Computed values

| Crystal | System | Method | Remark | Isotropic static electronic polarizability [Å^3] |
|---|---|---|---|---|
| gaseous YBr3 | name: yttrium tribromide | ωB97M-V without VV10//ωB97X-D3(BJ) | not checked against measurements | 15.4 |
| gaseous Ga(SiMe3)Cl2 | name: dichloro(trimethylsilyl)gallium | ωB97M-V without VV10//ωB97X-D3(BJ) | not checked against measurements | 18.5 |
| gaseous AlH2Et | name: ethyldihydridoaluminium | ωB97M-V without VV10//ωB97X-D3(BJ) | not checked against measurements | 8.29 |
| gaseous SiBr(OMe)2 | name: bromodimethoxosilicon | ωB97M-V without VV10//ωB97X-D3(BJ) | not checked against measurements | 12.5 |
| gaseous TeCl4 | name: tellurium tetrachloride | ωB97M-V without VV10//ωB97X-D3(BJ) | not checked against measurements | 15.5 |
| gaseous Rh(PF3)4 | name: tetrakis(trifluorophosphine)rhodium | ωB97M-V without VV10//ωB97X-D3(BJ) | not checked against measurements | 19.9 |
| gaseous Ni(NH3) | name: amminenickel | ωB97M-V without VV10//ωB97X-D3(BJ) | not checked against measurements; a ground state's spin is unsure; spin-contaminated | 14.4 |
| gaseous MoCl2Br2 | name: dibromodichloromolybdenum | ωB97M-V without VV10//ωB97X-D3(BJ) | not checked against measurements | 17.7 |